{"compound": "proton form of cadmium-substituted AlAsO4 of framework type ATO", "method": "The DFT code (rVV10)", "binding of NH3 [kJ/mol]": 106, "binding of H2O [kJ/mol]": 81.7, "density [g/cm³]": 2.87, "largest sphere that passes [Å]": 4.0}
{"compound": "proton form of tin-substituted GaPO4 of framework type ATO", "method": "PBE-D4", "binding of NH3 [kJ/mol]": 106, "binding of H2O [kJ/mol]": 79.8, "density [g/cm³]": 3.07, "largest sphere that passes [Å]": 3.7}